First-principles data

At the ωB97M-V//ωB97X-D3(BJ) level, the gas-phase dissociation ScCp2(SH)⁺ → ScCp(SH) + Cp⁺ (remark: not checked against measurements) shows a dissociation energy at 0 K of 4.73 eV.